{"compound": "WSSe", "space_group": "P-3m1", "system": "+1% biaxial strain in the (0001) plane", "method": "PET-MAD-S 1.6+D3(BJ) (machine-learned potential)", "cell volume per atom [Å^3/atom]": 19.6}
{"compound": "Al3 As2 Sb1", "space_group": "P3m1", "method": "LDA", "vt (polycrystal) [km s⁻¹]": 3.091, "Debye temperature (elastic) [K]": 353.1}